DFT results

Sc₈AgGa₂ (space group C2/m) | PET-OMAD-S (machine-learned potential) | formation energy -0.27 eV/atom
Ca2AuO2Br (space group R-3m) | MACE-MPA-0 (machine-learned potential) | volume 20.4 Å³/atom